compound & symmetry & system & method & remark & result \\
\hline
HfTi₂N (100) & Cmmm, #65 & 4.6 Å slab & r²SCAN & - & γ_surf 2.06 J/m^2 \\
Tl₂WCl₄Br₂ (001) & C2/m, #12 & 11.4 Å slab & r²SCAN & - & γ_surf 0.08 J/m^2 \\
Al (aluminum) & I4/mmm, #139 & Pb substitutional, 1 in every 36 substituted & LDA & doubtful: it includes the strain energy of another functional's geometry & energy of substitution 1.36 eV \\
Cd5SSeTe3 & R3m & (11-20) surface, 6.7 Å film & GGA-PBEsol & - & γ_surf 0.29 J/m^2 \\
LaYAsSb (112̄0) & R3m, #160 & 10.8 Å slab & GGA-PBEsol & - & γ_surf 1.19 J/m^2 \\
Sc₄C₂SSe & P6̄m2, #187 & - & MACE-MPA-0 (machine-learned potential) & - & GH 86.64 GPa; E_Hill 211.8 GPa; elastic stiffness constant C11 244.2 GPa; elastic stiffness constant C12 69.04 GPa; elastic stiffness constant C13 66.02 GPa; elastic stiffness constant C33 254.5 GPa \\
Y₂S₃ (yttrium sesquisulfide) & Pnma, #62 & (010)-oriented surface, 7.7 Å slab & LDA & - & ionisation energy 6.16 eV \\
Ca2Pd2Cu & Immm & - & PET-OMAD-S (machine-learned potential) & - & cell volume per atom 20.0 Å³/atom \\
In₄Ga₃Sb₇ & Imm2, #44 & Ti-for-In substitution (site 1 of 4), 1 in every 8 substituted & r²SCAN & - & lattice constant a 4.481 angstrom; length of lattice vector b 4.482 angstrom; c-axis lattice parameter 44.91 angstrom; mean dopant–neighbour distance over the 4 closest atoms 2.741 angstrom; ΔV_atom/V_atom -0.664 % \\
Ta₃W₂C₅ (010) & Immm, #71 & 6.6 Å slab & r²SCAN & - & WF 3.68 eV \\
Ba₃Mg₄Au₄ & Immm, #71 & neutral Au vacancy defect (next to 3 Ba and 6 Mg), 33 atoms per supercell & HSE & - & near-Fermi-level density of states (DOS, window half-width ≈ 0.4 eV) 0.501 states/eV per atom \\
1T-titanium(IV) sulfide & - & Zn-for-Ti substitution, 1 in every 9 substituted & r2SCAN+rVV10 & - & lattice constant a 3.417 angstrom; c-axis lattice parameter 5.658 angstrom; mean dopant–neighbour distance over the 6 closest atoms 2.485 angstrom; ΔV_atom/V_atom -1.030 % \\
RhPtPd₂Ga₂ & - & (110) thin film, around 7 Å in thickness, indices relative to the ordered structure's axes, outermost Ga exchanged for In & GGA-PBEsol & - & computed electronic band gap 0.00 eV \\
BaPdZn2 & R3m & - & HSE & - & near-Fermi-level density of states (DOS, window half-width ≈ 0.2 eV) 0.493 states/eV per atom; average Fermi velocity 6.254 10⁵ m/s \\
NaCl-type yttrium monosulfide (001) & - & 13.6 Å slab & r²SCAN & - & γ_surf 0.65 J/m^2 \\
Zr₄NbN₄ (100) & I4/m, #87 & 10.6 Å slab & r2SCAN+D3(BJ)+SOC & - & near-Fermi-level density of states (DOS, window half-width ≈ 0.2 eV) 0.395 states/eV per atom \\